DFT results

Crystal	Case	Method	Remark	Thermochemical threshold at 0 K [eV]
process e⁻ + CH3CF=CH2 → CH2CFCH2⁻ + H (DEA, gas phase)	parent molecule: 2-fluoropropene	r²SCAN-D4//ωB97X-D3(BJ)	not checked against measurements	2.79
MgCl⁻ + I dissociation channel of electron attachment to an isolated MgClI molecule	-	PBE0-D3(BJ)//ωB97X-D3(BJ)	not checked against measurements	1.82